Calculated properties

NiAl2O4 (P4122), (110) surface, ending in half a plane of Al over Ni2Al2O6, from the bulk band edges
functional: r²SCAN+U
ionization energy: 5.88 eV

m-hafnia, Cu_i-Sn_Hf associate
functional: PBE0
transition level above valence band (+3/+2): 0.98 eV
transition level above valence band (+2/+1): 2.80 eV
transition level above valence band (+1/-1): 4.53 eV

AsBa2NZn (P21/m), (1 0 0)-oriented surface, BaN-terminated, with Ba beneath, from the bulk band edges
functional: r²SCAN+rVV10
ionization energy: 2.06 eV

monoclinic AlNbO4 (C2/m), Si on Al's site
functional: r²SCAN with HSE06 band edges
remark: further charges may be stable
transition level above valence band (+1/0): 3.75 eV
transition level below conduction band (+1/0): 0.92 eV